Within DFT (r2SCAN), IrSn2 [Fm-3m] is found to have a cell length a of 6.374 Å, a mass per unit volume of 11.02 g/cm3, an average distance from each atom to its closest neighbor of 2.760 Å and a Sn–neighbour distance averaged over the 4 closest atoms of 2.760 Å. When IrSn2 (Fm-3m) is measured, a = 6.34 Å (cF12).

Within DFT (PBEsol), MnCo3Ga2 [Cmmm] is found to have a cell length a of 3.983 Å, a b of 11.93 Å, a c-axis lattice parameter of 2.897 Å, a mass per unit volume of 8.957 g/cm3, an average distance from each atom to its closest neighbor of 2.436 Å and a Mn–neighbour distance averaged over the 14 closest atoms of 2.612 Å.